| compound | case | method | remark | initial-state In 3d BE shift vs. the mean BE inside a-In2O3 [eV] |
|---|---|---|---|---|
| HfO2 on In2O3 (both amorphous) | model's only In atom bonded to seven O in the amorphous In2O3 in a stack | PBEsol on HSE06 geometries | atoms' shifts narrowly missed their lab check; one small model of the interface | -0.03 |